Computed values

CH3CHCH adsorbed on Ni-terminated δ-Ni2Si(100) (axes b < a < c) was studied in optB88-vdW//rev-vdW-DF2 (remark: the same calculation in rev-vdW-DF2 missed its lab check), where its formation energy (reference species: CH4(g), H2(g)) equals 2.18 eV.